{"formula": "amorphous In-Ga-Zn-O (In:Ga:Zn = 1:2:1)", "case": "Ga atom (neighbours O at 1.89, 1.95, 1.99 and 2.00 Å; H at 1.61 Å; nearest metal Zn at 3.04 Å; 1.61 Å from the defect) at interstitial H (charge -1; as H on metal; nearest metals Ga at 1.6 Å, Ga at 2.7 Å, Zn at 2.7 Å, Zn at 3.0 Å and Zn at 3.3 Å)", "xc": "HSE06 ΔSCF on r2SCAN geometries", "remark": "not checked against measurements; a learned potential made the glass; usually not the lowest form at this charge; without the cell's charged background, about 0.2 eV higher per unit of positive charge", "core-electron binding energy shift ΔCEBE of Ga 2p from the Ga mean in the defect-free film [eV]": -0.79}
{"formula": "amorphous Ga-Zn oxide (Ga:Zn = 2:1)", "case": "Ga atom (with a share of the trapped electrons; neighbours O at 1.83, 1.86 and 1.91 Å; nearest metal Ga at 2.63 Å; 1.59 Å from the defect) at an O vacancy (charge 0; the missing O was bonded to 3 Ga; nearest metals Ga at 1.4 Å, Ga at 1.6 Å, Ga at 2.0 Å, Zn at 3.4 Å and Ga at 3.5 Å)", "xc": "r2SCAN ΔSCF", "remark": "not checked against measurements; a learned potential made the glass", "core-electron binding energy shift ΔCEBE of Ga 2p from the Ga mean in the defect-free film [eV]": -0.53}
{"formula": "GaAs (gallium arsenide)", "case": "Bi replacing Ga (BiGa), charge +2, atom: Ga with 4 As at 2.44 to 2.48 Å, 4.1 Å from the defect", "xc": "r2SCAN ΔSCF", "remark": "such values missed their lab check, which had only other elements; one k-point can split like atoms by about 0.3 eV", "Ga 2p core-electron binding energy shift (ΔCEBE) relative to the pristine lattice [eV]": 0.51, "initial-state Ga 2p binding-energy shift with respect to the pristine crystal [eV]": 0.53, "core-hole screening component of the gallium 2p XPS chemical shift vs. the defect-free crystal [eV]": -0.02}
{"formula": "amorphous In-Ga-Zn oxide (In:Ga:Zn = 1:3:6)", "case": "Ga atom (neighbours O at 1.80, 1.80 and 1.81 Å; H at 1.67 Å; nearest metal Ga at 3.05 Å; 1.67 Å from the defect) at an O vacancy holding two H (charge 0; as two H on metals; the missing O was bonded to 2 Ga and 1 Zn; nearest metals Ga at 1.8 Å, Ga at 1.9 Å, Zn at 2.5 Å, Ga at 2.6 Å and Zn at 3.2 Å)", "xc": "HSE06 ΔSCF on r2SCAN geometries", "remark": "not checked against measurements; a learned potential made the glass", "core-electron binding energy shift ΔCEBE of Ga 2p from the Ga mean in the defect-free film [eV]": 0.14}